Compound, Space group, Case, Method, Computed band gap E_g [eV]
RuPt₄NiSi₄, No. 38, -, HSE06, 0.00
Ag₃InP₂O₈, No. 12, (001)-plane biaxial strain: +1.5%, DSH, 4.30
C₄H₂₀B₄Cl₂N₂O₆, No. 2, -, evGW0@r2SCAN, 7.49
SrHfSb2O8, P-3, on the lattice of SrHfP2O8, MGGAC, 3.01